Simulation summary

ZrNi₄Pd (space group F4̄3m)
functional: SevenNet-l3i5 (machine-learned potential)
bulk modulus: 186 GPa